CrCu₇ in #225 / DFT-r2SCAN / net spin moment: 0.53 μ_B/atom